Crystal; Space group; Case; Theory; Strain normal to the (0001) plane [%]
Cd4SSe3; R3m; +1% biaxial strain in the (0001) plane; HSE06; -0.829
Ti3S2Se4; P3m1; -0.5% biaxial strain in the (0001) plane; r²SCAN+D3(BJ); 0.291